Boltzmann equation in PET-OMat (on a structure that the potential relaxed and DFT didn't) predicts that AcI3 (#176) (temperature: 200) has an average phonon thermal conductivity at 200 K from Boltzmann transport with an ML potential of 1.00 W/(m·K), a maximum directional lattice thermal conductivity κ_lat at T = 200 K (BTE with MLIP force constants) of 1.50 W/(m·K), a lattice contribution to the thermal conductivity at 200 K, minimized over direction (Boltzmann equation, ML interatomic potential) of 0.70 W/(m·K), a κL anisotropy (max/min) at 200 K from the phonon BTE with an ML potential of 2.13, an average isotopically pure lattice thermal conductivity at 200 K (BTE, machine-learning potential) of 1.00 W/(m·K) and a mean relative phonon linewidth at 200 K (BTE, machine-learning potential) of 2.2 %.